Computed values

alpha-germanium, Li at a substitutional site (LiGe), q = -1, S = 2/2, without phonon–carrier scattering, n_def = 1×10²⁰ cm⁻³ | HSE06 (partly with r2SCAN force constants) + T-matrix and Boltzmann transport (remark: the same calculation in r2SCAN missed its lab check on dopants that give free carriers; leaves out scattering by the defect's spin or reorientation; rough, as its electronic state depends on the k-points; rough, as an atom is too loosely held to be harmonic) | mean phonon-defect scattering rate at 0.5 THz (mass perturbation only): 0.0083 ns⁻¹ | mean phonon-defect scattering rate at 1 THz (mass perturbation only): 0.13 ns⁻¹ | mean phonon-defect scattering rate at 1.5 THz (mass perturbation only): 0.73 ns⁻¹ | mean phonon-defect scattering rate at 2 THz (mass perturbation only): 4.1 ns⁻¹ | mean phonon-defect scattering rate at 3 THz (mass perturbation only): 29 ns⁻¹ | mean phonon-defect scattering rate at 4 THz (mass perturbation only): 56 ns⁻¹
bixbyite diindium trioxide [Ia-3, cubic], substitutional Mo on the In site (MoIn), C2 site of the In sublattice, net charge +3, 1x10^20 defects per cm^3, ignoring scattering by free electrons and holes | HSE06 (partly with r2SCAN force constants) + T-matrix and Boltzmann transport (remark: the same calculation in r2SCAN missed its lab check on dopants that give free carriers) | mean phonon-defect scattering rate at 0.5 THz (mass perturbation only): 0.00040 ns⁻¹ | mean phonon-defect scattering rate at 1 THz (mass perturbation only): 0.0063 ns⁻¹ | mean phonon-defect scattering rate at 1.5 THz (mass perturbation only): 0.033 ns⁻¹ | mean phonon-defect scattering rate at 2 THz (mass perturbation only): 0.12 ns⁻¹ | mean phonon-defect scattering rate at 3 THz (mass perturbation only): 0.83 ns⁻¹ | mean phonon-defect scattering rate at 4 THz (mass perturbation only): 3.4 ns⁻¹
zinc-blende GaP [F-43m], As on Ga's site, charge +2, no free-carrier scattering, 1e20 defects/cm³ | r2SCAN + T-matrix and Boltzmann transport (remark: this method missed its lab check on dopants that give free carriers) | mean phonon-defect scattering rate at 0.5 THz (mass perturbation only): 5.1e-05 ns⁻¹ | mean phonon-defect scattering rate at 1 THz (mass perturbation only): 0.00094 ns⁻¹ | mean phonon-defect scattering rate at 1.5 THz (mass perturbation only): 0.0061 ns⁻¹ | mean phonon-defect scattering rate at 2 THz (mass perturbation only): 0.031 ns⁻¹ | mean phonon-defect scattering rate at 3 THz (mass perturbation only): 0.54 ns⁻¹
diamond (carbon), Fe at a substitutional site (FeC), charge state 0, 1×10²⁰ defects per cm³ | PBEsol (partly with r2SCAN force constants) + T-matrix and Boltzmann transport (remark: the same calculation in r2SCAN missed its lab check; from a small supercell, whose images affect the defect strongly) | mean phonon-defect scattering rate at 4 THz (mass perturbation only): 0.76 ns⁻¹ | mean phonon-defect scattering rate at 6 THz (mass perturbation only): 5.8 ns⁻¹ | mean phonon-defect scattering rate at 8 THz (mass perturbation only): 38 ns⁻¹ | mean phonon-defect scattering rate at 12 THz (mass perturbation only): 330 ns⁻¹ | mean phonon-defect scattering rate at 16 THz (mass perturbation only): 83 ns⁻¹ | mean phonon-defect scattering rate at 24 THz (mass perturbation only): 76 ns⁻¹
rutile SnO2 [P42/mnm], Mg on Sn's site, charge -2, no free-carrier scattering, 1e20 defects/cm³ | HSE06 (partly with r2SCAN force constants) + T-matrix and Boltzmann transport (remark: the same calculation in r2SCAN missed its lab check on dopants that give free carriers) | mean phonon-defect scattering rate at 1.5 THz (mass perturbation only): 0.44 ns⁻¹ | mean phonon-defect scattering rate at 2 THz (mass perturbation only): 1.4 ns⁻¹ | mean phonon-defect scattering rate at 3 THz (mass perturbation only): 7.7 ns⁻¹ | mean phonon-defect scattering rate at 4 THz (mass perturbation only): 27 ns⁻¹ | mean phonon-defect scattering rate at 6 THz (mass perturbation only): 60 ns⁻¹ | mean phonon-defect scattering rate at 8 THz (mass perturbation only): 33 ns⁻¹
zinc-blende Ge₀.₅Si₀.₅, substitutional Pb on the Si site (PbSi), ordered model, charge q = 0, n_def = 1×10²⁰ cm⁻³ | HSE06 (partly with r2SCAN force constants) + T-matrix and Boltzmann transport (remark: the same calculation in r2SCAN missed its lab check; the real, disordered material conducts heat much less well) | mean phonon-defect scattering rate at 0.5 THz (mass perturbation only): 0.062 ns⁻¹ | mean phonon-defect scattering rate at 1 THz (mass perturbation only): 1.4 ns⁻¹ | mean phonon-defect scattering rate at 1.5 THz (mass perturbation only): 16 ns⁻¹ | mean phonon-defect scattering rate at 2 THz (mass perturbation only): 220 ns⁻¹ | mean phonon-defect scattering rate at 3 THz (mass perturbation only): 55 ns⁻¹ | mean phonon-defect scattering rate at 4 THz (mass perturbation only): 39 ns⁻¹
wurtzite aluminium nitride [P6₃mc, hexagonal], substitutional Mn on the Al site (MnAl), q = +2, S = 2/2, without phonon–carrier scattering, n_def = 1×10²⁰ cm⁻³ | PBEsol (partly with r2SCAN force constants) + T-matrix and Boltzmann transport (remark: the same calculation in r2SCAN missed its lab check on dopants that give free carriers; leaves out scattering by the defect's spin or reorientation) | mean phonon-defect scattering rate at 2 THz (mass perturbation only): 0.16 ns⁻¹ | mean phonon-defect scattering rate at 3 THz (mass perturbation only): 0.99 ns⁻¹ | mean phonon-defect scattering rate at 4 THz (mass perturbation only): 4.3 ns⁻¹ | mean phonon-defect scattering rate at 6 THz (mass perturbation only): 64 ns⁻¹ | mean phonon-defect scattering rate at 8 THz (mass perturbation only): 46 ns⁻¹ | mean phonon-defect scattering rate at 12 THz (mass perturbation only): 36 ns⁻¹
monoclinic HfO2 [P21/c], Fe on Hf's site, charge -1, 5 unpaired electrons, no free-carrier scattering, 1e20 defects/cm³ | r2SCAN + T-matrix and Boltzmann transport (remark: this method missed its lab check on dopants that give free carriers; leaves out scattering by the defect's spin or reorientation; the host's anharmonic force constants fit less well than usual) | mean phonon-defect scattering rate at 1.5 THz (mass perturbation only): 0.50 ns⁻¹ | mean phonon-defect scattering rate at 2 THz (mass perturbation only): 1.6 ns⁻¹ | mean phonon-defect scattering rate at 3 THz (mass perturbation only): 9.9 ns⁻¹ | mean phonon-defect scattering rate at 4 THz (mass perturbation only): 34 ns⁻¹ | mean phonon-defect scattering rate at 6 THz (mass perturbation only): 48 ns⁻¹ | mean phonon-defect scattering rate at 8 THz (mass perturbation only): 32 ns⁻¹
IGZO [R3m, rhombohedral], substitutional As on the Ga site (AsGa), ordered model, q = +2, n_def = 1×10²⁰ cm⁻³, without phonon-carrier scattering | r2SCAN + T-matrix and Boltzmann transport (remark: this method missed its lab check on dopants that give free carriers; the real, disordered material conducts heat much less well) | mean phonon-defect scattering rate at 0.5 THz (mass perturbation only): 3.2e-05 ns⁻¹ | mean phonon-defect scattering rate at 1 THz (mass perturbation only): 0.00050 ns⁻¹ | mean phonon-defect scattering rate at 1.5 THz (mass perturbation only): 0.0027 ns⁻¹ | mean phonon-defect scattering rate at 2 THz (mass perturbation only): 0.0084 ns⁻¹ | mean phonon-defect scattering rate at 3 THz (mass perturbation only): 0.017 ns⁻¹ | mean phonon-defect scattering rate at 4 THz (mass perturbation only): 0.13 ns⁻¹
magnesium monoxide [Fm-3m, cubic], substitutional As on the Mg site (AsMg), charge state +3, free-carrier scattering neglected, defect concentration 1 × 10²⁰ cm⁻³ | r2SCAN + T-matrix and Boltzmann transport (remark: this method missed its lab check on dopants that give free carriers) | mean phonon-defect scattering rate at 2 THz (mass perturbation only): 0.50 ns⁻¹ | mean phonon-defect scattering rate at 3 THz (mass perturbation only): 4.0 ns⁻¹ | mean phonon-defect scattering rate at 4 THz (mass perturbation only): 28 ns⁻¹ | mean phonon-defect scattering rate at 6 THz (mass perturbation only): 160 ns⁻¹ | mean phonon-defect scattering rate at 8 THz (mass perturbation only): 35 ns⁻¹ | mean phonon-defect scattering rate at 12 THz (mass perturbation only): 19 ns⁻¹
elemental silicon-I, Nb at a substitutional site (NbSi), 1×10²⁰ cm⁻³ defects in the +1 charge state, Nb displaced from the lattice site on relaxation, without phonon–carrier scattering | HSE06 (partly with r2SCAN force constants) + T-matrix and Boltzmann transport (remark: the same calculation in r2SCAN missed its lab check on dopants that give free carriers; from a small supercell, whose images affect the defect strongly) | mean phonon-defect scattering rate at 1 THz (mass perturbation only): 0.16 ns⁻¹ | mean phonon-defect scattering rate at 1.5 THz (mass perturbation only): 0.99 ns⁻¹ | mean phonon-defect scattering rate at 2 THz (mass perturbation only): 4.7 ns⁻¹ | mean phonon-defect scattering rate at 3 THz (mass perturbation only): 130 ns⁻¹ | mean phonon-defect scattering rate at 4 THz (mass perturbation only): 93 ns⁻¹ | mean phonon-defect scattering rate at 6 THz (mass perturbation only): 51 ns⁻¹
monoclinic gallium sesquioxide, substitutional Fe on the Ga site (FeGa), octahedral Ga site, charge +2, 3 unpaired electrons, no free-carrier scattering, 1e20 defects/cm³ | r2SCAN + T-matrix and Boltzmann transport (remark: this method missed its lab check on dopants that give free carriers; leaves out scattering by the defect's spin or reorientation; the change in the bonds probably reaches beyond the atoms calculated) | mean phonon-defect scattering rate at 1.5 THz (mass perturbation only): 0.017 ns⁻¹ | mean phonon-defect scattering rate at 2 THz (mass perturbation only): 0.061 ns⁻¹ | mean phonon-defect scattering rate at 3 THz (mass perturbation only): 0.30 ns⁻¹ | mean phonon-defect scattering rate at 4 THz (mass perturbation only): 2.4 ns⁻¹ | mean phonon-defect scattering rate at 6 THz (mass perturbation only): 4.6 ns⁻¹
3C-carborundum, substitutional Sr on the Si site (SrSi), q = +2, S = 2/2, without phonon–carrier scattering, n_def = 1×10²⁰ cm⁻³ | HSE06 (partly with r2SCAN force constants) + T-matrix and Boltzmann transport (remark: the same calculation in r2SCAN missed its lab check on dopants that give free carriers; leaves out scattering by the defect's spin or reorientation; from a small supercell, whose images affect the defect strongly) | mean phonon-defect scattering rate at 2 THz (mass perturbation only): 0.35 ns⁻¹ | mean phonon-defect scattering rate at 3 THz (mass perturbation only): 2.4 ns⁻¹ | mean phonon-defect scattering rate at 4 THz (mass perturbation only): 13 ns⁻¹ | mean phonon-defect scattering rate at 6 THz (mass perturbation only): 250 ns⁻¹ | mean phonon-defect scattering rate at 8 THz (mass perturbation only): 100 ns⁻¹ | mean phonon-defect scattering rate at 12 THz (mass perturbation only): 55 ns⁻¹
beta-trisilicon tetranitride [P6₃/m, hexagonal], substitutional Ga on the Si site (GaSi), charge state -1, free-carrier scattering neglected, defect concentration 1 × 10²⁰ cm⁻³ | HSE06 (partly with r2SCAN force constants) + T-matrix and Boltzmann transport (remark: the same calculation in r2SCAN missed its lab check on dopants that give free carriers; this method makes the pure crystal's conductivity far too high) | mean phonon-defect scattering rate at 2 THz (mass perturbation only): 0.32 ns⁻¹ | mean phonon-defect scattering rate at 3 THz (mass perturbation only): 2.5 ns⁻¹ | mean phonon-defect scattering rate at 4 THz (mass perturbation only): 7.7 ns⁻¹ | mean phonon-defect scattering rate at 6 THz (mass perturbation only): 74 ns⁻¹ | mean phonon-defect scattering rate at 8 THz (mass perturbation only): 71 ns⁻¹ | mean phonon-defect scattering rate at 12 THz (mass perturbation only): 48 ns⁻¹
cubic boron arsenide, Cu atom occupying a B lattice site, charge -2, no free-carrier scattering, 1e20 defects/cm³ | PBEsol (partly with r2SCAN force constants) + T-matrix and Boltzmann transport (remark: the same calculation in r2SCAN missed its lab check on dopants that give free carriers) | mean phonon-defect scattering rate at 1.5 THz (mass perturbation only): 0.14 ns⁻¹ | mean phonon-defect scattering rate at 2 THz (mass perturbation only): 0.51 ns⁻¹ | mean phonon-defect scattering rate at 3 THz (mass perturbation only): 4.6 ns⁻¹ | mean phonon-defect scattering rate at 4 THz (mass perturbation only): 31 ns⁻¹ | mean phonon-defect scattering rate at 6 THz (mass perturbation only): 16 ns⁻¹ | mean phonon-defect scattering rate at 8 THz (mass perturbation only): 8.1 ns⁻¹
wurtzite zinc oxide [P6_3mc, No. 186], substitutional boron on the zinc site, q = +1, n_def = 1 × 10²⁰ cm⁻³, no scattering by free carriers | r2SCAN + T-matrix and Boltzmann transport (remark: this method missed its lab check on dopants that give free carriers) | mean phonon-defect scattering rate at 1.5 THz (mass perturbation only): 0.53 ns⁻¹ | mean phonon-defect scattering rate at 2 THz (mass perturbation only): 1.5 ns⁻¹ | mean phonon-defect scattering rate at 3 THz (mass perturbation only): 12 ns⁻¹ | mean phonon-defect scattering rate at 4 THz (mass perturbation only): 31 ns⁻¹
α-aluminum(III) oxide, substitutional Fe on the Al site (FeAl), defect conc. 1E20/cm³, zero charge, 5 unpaired e⁻ | HSE06 (partly with r2SCAN force constants) + T-matrix and Boltzmann transport (remark: the same calculation in r2SCAN missed its lab check; leaves out scattering by the defect's spin or reorientation) | mean phonon-defect scattering rate at 2 THz (mass perturbation only): 0.093 ns⁻¹ | mean phonon-defect scattering rate at 3 THz (mass perturbation only): 0.58 ns⁻¹ | mean phonon-defect scattering rate at 4 THz (mass perturbation only): 2.5 ns⁻¹ | mean phonon-defect scattering rate at 6 THz (mass perturbation only): 43 ns⁻¹ | mean phonon-defect scattering rate at 8 THz (mass perturbation only): 71 ns⁻¹ | mean phonon-defect scattering rate at 12 THz (mass perturbation only): 32 ns⁻¹
cubic gallium monoarsenide, substitutional P on the As site (PAs), charge state 0, 1×10²⁰ defects per cm³ | HSE06 (partly with r2SCAN force constants) + T-matrix and Boltzmann transport (remark: the same calculation in r2SCAN missed its lab check) | mean phonon-defect scattering rate at 0.5 THz (mass perturbation only): 0.0040 ns⁻¹ | mean phonon-defect scattering rate at 1 THz (mass perturbation only): 0.070 ns⁻¹ | mean phonon-defect scattering rate at 1.5 THz (mass perturbation only): 0.42 ns⁻¹ | mean phonon-defect scattering rate at 2 THz (mass perturbation only): 2.3 ns⁻¹ | mean phonon-defect scattering rate at 3 THz (mass perturbation only): 11 ns⁻¹ | mean phonon-defect scattering rate at 4 THz (mass perturbation only): 3.3 ns⁻¹
zinc-blende InAs [F-43m], Li on In's site, charge -2, no free-carrier scattering, 1e20 defects/cm³ | r2SCAN + T-matrix and Boltzmann transport (remark: this method missed its lab check on dopants that give free carriers; the change in the bonds probably reaches beyond the atoms calculated; the host's gap nearly or wholly closes in this functional) | mean phonon-defect scattering rate at 0.5 THz (mass perturbation only): 0.052 ns⁻¹ | mean phonon-defect scattering rate at 1 THz (mass perturbation only): 1.0 ns⁻¹ | mean phonon-defect scattering rate at 1.5 THz (mass perturbation only): 8.9 ns⁻¹ | mean phonon-defect scattering rate at 2 THz (mass perturbation only): 48 ns⁻¹
cubic indium monophosphide [F-43m, cubic], substitutional N on the P site (NP), charge state 0, 1×10²⁰ defects per cm³ | HSE06 (partly with r2SCAN force constants) + T-matrix and Boltzmann transport (remark: the same calculation in r2SCAN missed its lab check) | mean phonon-defect scattering rate at 0.5 THz (mass perturbation only): 0.00097 ns⁻¹ | mean phonon-defect scattering rate at 1 THz (mass perturbation only): 0.018 ns⁻¹ | mean phonon-defect scattering rate at 1.5 THz (mass perturbation only): 0.14 ns⁻¹ | mean phonon-defect scattering rate at 2 THz (mass perturbation only): 0.76 ns⁻¹ | mean phonon-defect scattering rate at 3 THz (mass perturbation only): 0.70 ns⁻¹
wurtzite BeO [P63mc], N on O's site, charge -1, no free-carrier scattering, 1e20 defects/cm³ | PBEsol (partly with r2SCAN force constants) + T-matrix and Boltzmann transport (remark: the same calculation in r2SCAN missed its lab check on dopants that give free carriers; the change in the bonds probably reaches beyond the atoms calculated) | mean phonon-defect scattering rate at 3 THz (mass perturbation only): 0.0025 ns⁻¹ | mean phonon-defect scattering rate at 4 THz (mass perturbation only): 0.0081 ns⁻¹ | mean phonon-defect scattering rate at 6 THz (mass perturbation only): 0.043 ns⁻¹ | mean phonon-defect scattering rate at 8 THz (mass perturbation only): 0.16 ns⁻¹ | mean phonon-defect scattering rate at 12 THz (mass perturbation only): 1.3 ns⁻¹ | mean phonon-defect scattering rate at 16 THz (mass perturbation only): 1.8 ns⁻¹
wurtzite gallium mononitride, substitutional Rh on the Ga site (RhGa), charge state +2, free-carrier scattering neglected, defect concentration 1 × 10²⁰ cm⁻³ | r2SCAN + T-matrix and Boltzmann transport (remark: this method missed its lab check on dopants that give free carriers) | mean phonon-defect scattering rate at 1 THz (mass perturbation only): 0.011 ns⁻¹ | mean phonon-defect scattering rate at 1.5 THz (mass perturbation only): 0.059 ns⁻¹ | mean phonon-defect scattering rate at 2 THz (mass perturbation only): 0.21 ns⁻¹ | mean phonon-defect scattering rate at 3 THz (mass perturbation only): 1.8 ns⁻¹ | mean phonon-defect scattering rate at 4 THz (mass perturbation only): 15 ns⁻¹ | mean phonon-defect scattering rate at 6 THz (mass perturbation only): 14 ns⁻¹
argutite (germanium(IV) oxide), substitutional Al on the Ge site (AlGe), charge state -1, free-carrier scattering neglected, defect concentration 1 × 10²⁰ cm⁻³ | HSE06 (partly with r2SCAN force constants) + T-matrix and Boltzmann transport (remark: the same calculation in r2SCAN missed its lab check on dopants that give free carriers) | mean phonon-defect scattering rate at 1.5 THz (mass perturbation only): 0.058 ns⁻¹ | mean phonon-defect scattering rate at 2 THz (mass perturbation only): 0.18 ns⁻¹ | mean phonon-defect scattering rate at 3 THz (mass perturbation only): 0.95 ns⁻¹ | mean phonon-defect scattering rate at 4 THz (mass perturbation only): 3.8 ns⁻¹ | mean phonon-defect scattering rate at 6 THz (mass perturbation only): 29 ns⁻¹ | mean phonon-defect scattering rate at 8 THz (mass perturbation only): 55 ns⁻¹